Computed values

Within PET-OMat-S (machine-learned potential), B20 RuGe [P2₁3, no. 198] (-1.5% biaxial strain in the (001) plane) is found to have an energy difference ΔE with respect to the unstrained lattice of 4.148 meV per atom and a mean in-plane stress σ∥ (positive = tensile) of -3.037 GPa.

cadmium zinc sulfide (CdZn₂S₃) [R3, no. 146] (+1% biaxial strain in the (0001) plane) was studied in PBE, where its energy difference ΔE with respect to the unstrained lattice equals 1.342 meV per atom and its mean in-plane stress σ∥ (positive = tensile) equals 1.148 GPa.

Within PET-OMat-S (machine-learned potential), cubic BaTiO₃ [Pm-3m, no. 221] (+1.5% biaxial strain in the (110) plane) is found to have an energy difference ΔE with respect to the unstrained lattice of 6.124 meV per atom and a mean in-plane stress σ∥ (positive = tensile) of 4.851 GPa.

Within PBEsol, In3PAsSb [Cm] (-3.6% biaxial strain in the (001) plane, other dimensions held) is found to have an energy difference ΔE with respect to the unstrained lattice of 31.65 meV per atom and a mean in-plane stress σ∥ (positive = tensile) of -5.113 GPa.